First-principles data

r²SCAN+rVV10 gives a surface Hf atom (bonded to 4 F and 4 O; 2.2 Å below the adsorbate-free surface's top heavy atom) beside reacted AlHMe2 (split into CH3Al (on F) and CH4 (with no bond to the surface)) on fluorinated monoclinic HfO2(-111), with 18.3 F per nm² (coverage 0.76 per nm²) (remark: the surface is metastable, as it has a lower form; other products may be lower) a shortest bond length Hf-F of 1.90 Å, a longest bond length Hf-F of 2.25 Å, a shortest bond length Hf-O of 2.11 Å and a longest bond length Hf-O of 2.29 Å.